DFT results

Compound; Symmetry; Method; Computed energy gap [eV]; experiment
SnMgGeO5; C2/c; r2SCAN; 2.88; -
Fe2KSe3; Cmcm; HSE06; 1.96; -
ordered ZnTe0.5Se0.5; I-42d; HSE06; 2.29; ZnTe0.5Se0.5 (alloy, F-43m): band gap = 2.12 eV
ordered Hf0.5Ti0.5O2; P-1; HSE06; 4.92; Hf0.5Ti0.5O2 (orthorhombic, Pbcn): optical gap = 3.42 eV (film, as deposited, indirect allowed transition, XPS Hf:Ti 0.48:0.52, optical absorption)
Mo3S3I; R-3; r2SCAN; 0.00; band gap = 0 eV (a metal, no gap)
ScMnPdPt; F-43m; r2SCAN; 0.00; -
Mn2RhS4; Imma; HSE06; 0.14; -
SrLiKBr4; P21/m; HSE06; 5.36; -